Hf_In near the a-HfO2/a-In2O3 interface, layer: amorphous In2O3, distance from interface 1: 6.6 Å, bonded atoms: 6 O by HISS (remark: one site in one model; shallow levels aren't counted) => stable charge across the gap of amorphous In2O3 1 e